- Si(001)-(2×1):H surface, apart from the reacting sites, reaction Si3H8(g) → Si2H5* + SiH3* (dissociative adsorption; Si2H5 goes to the Si atom and SiH3 to the Ge atom) at neighbouring atoms of two dimers in one row (bare Si and bare Ge), surface cell area 2.36 nm²: r2SCAN+rVV10 zero-point correction to the activation barrier (from the adsorbed state) 0.01 eV, zero-point correction to the transition-state energy (relative to the separated reactants) 0.02 eV, zero-point correction to the adsorption energy before reaction 0.02 eV, zero-point correction to the reaction energy (from the separated reactants to the product) 0.06 eV
- α-cristobalite SiO2(101) with 4.9 single silanols per nm², reaction O-H* + InCl3 → O-InCl2* + HCl (first ligand exchange), 1.63 nm² cell: r2SCAN+rVV10 zero-point correction to the activation barrier (from the adsorbed state) -0.10 eV, zero-point correction to the transition-state energy (relative to the separated reactants) -0.08 eV, zero-point correction to the adsorption energy before reaction 0.02 eV, zero-point correction to the reaction energy (from the separated reactants to the separated products) -0.11 eV
- H-covered Si(001)-2×1, strained by −3.0% in its plane, reaction Si2H6(g) + H* → SiH3* + SiH4(g) (exchange with a surface group; the molecule's Si atom gives one of its own H atoms to the leaving group, and takes the surface's) at a surface Si atom, 2.22 nm² cell: r2SCAN+rVV10 zero-point correction to the activation barrier (from the adsorbed state) -0.05 eV, zero-point correction to the transition-state energy (relative to the separated reactants) -0.01 eV, zero-point correction to the adsorption energy before reaction 0.04 eV, zero-point correction to the reaction energy (from the separated reactants to the separated products) -0.01 eV
- HfO2(-111) (monoclinic, fluorinated surface, 18.3 F/nm²), ligand transfer F* + Ga(CH3)3 → CH3* + GaF(CH3)2, which hands CH3 to a top Hf atom (originally bonded to 5 F and 3 O), surface unit cell of 1.31 nm²: r2SCAN+rVV10 (remark: the starting site has a lower form; the surface is metastable, as it has a lower form) zero-point correction to the activation barrier (from the adsorbed state) 0.04 eV, zero-point correction to the transition-state energy (relative to the separated reactants) 0.08 eV, zero-point correction to the adsorption energy before reaction 0.04 eV, zero-point correction to the reaction energy (from the separated reactants to the separated products) 0.01 eV
- bare AlN(10-10) slab, etch step CH3F(g) → CH3 (on 1 N) + F (on 1 Al) (CH3F breaking its C-F bond), 0.93 nm² supercell: r2SCAN+rVV10 zero-point correction to the activation barrier (from the adsorbed state) -0.07 eV, zero-point correction to the transition-state energy (relative to the separated reactants) -0.04 eV, zero-point correction to the adsorption energy before reaction 0.04 eV, zero-point correction to the reaction energy (from the separated reactants to the product) 0.04 eV
- a-Si3N4 with 4.3 NH2/nm² and 4.3 NH/nm², etch step (*N)3Si(NH2) + H2O(g) → (*N)3Si(OH) + NH3(g) (H2O replacing NH2), Si site with initial Si-N bond lengths of 1.72, 1.75, 1.77 and 1.77 Å, cleavage of the 1.72 Å bond, 1.16 nm² surface cell: r2SCAN+rVV10 (remark: one patch of a glass that a learned potential made; one site of one small amorphous model; the surface is metastable, as it has a lower form) zero-point correction to the activation barrier (from the adsorbed state) -0.01 eV, zero-point correction to the transition-state energy (relative to the separated reactants) 0.09 eV, zero-point correction to the adsorption energy before reaction 0.11 eV
- Ge(111) surface with H termination, reaction SiH2Cl2(g) + H* → SiHCl2* + H2(g) (exchange with a surface group; the two bonds swap partners) at a surface Ge atom, surface cell area 1.25 nm²: r2SCAN+rVV10 zero-point correction to the activation barrier (from the adsorbed state) -0.06 eV, zero-point correction to the transition-state energy (relative to the separated reactants) -0.05 eV, zero-point correction to the adsorption energy before reaction 0.01 eV, zero-point correction to the reaction energy (from the separated reactants to the separated products) -0.13 eV
- 4H-SiC(0001):H, reaction CH4(g) + H* → CH3* + H2(g) (exchange with a surface group; the two bonds swap partners) at a surface Si atom, surface cell area 0.98 nm²: r2SCAN+rVV10 zero-point correction to the activation barrier (from the adsorbed state) -0.08 eV, zero-point correction to the transition-state energy (relative to the separated reactants) -0.06 eV, zero-point correction to the adsorption energy before reaction 0.02 eV, zero-point correction to the reaction energy (from the separated reactants to the separated products) -0.17 eV